Formula & Space group & Theory & Volume per atom [Å³/atom] \\
\hline
Ca$_3$La$_2$ & R$\bar{3}$m & r2SCAN meta-GGA & 40.9 \\
SnSb$_3$Te$_6$ & Cm & rVV10 & 33.9 \\
CoIn$_6$Bi$_2$ & P$\bar{6}$2m & r2SCAN+rVV10 & 25.0 \\
HfZr5C2P2 & Amm2 & DFT (PBEsol) & 16.1 \\
Pd$_9$SnPb$_2$ & P$\bar{3}$m1 & SCAN+rVV10 & 16.3 \\
Ni$_6$MnFe$_5$ & Cm & MEAM (force field) & 11.5 \\
MoRu$_3$Ge$_4$ & R3 & MACE-MPA-0 (machine-learned potential) & 14.8 \\
Ba$_2$Sr$_3$Nb$_4$O$_{15}$ & P3m1 & HSE06 hybrid DFT & 13.7 \\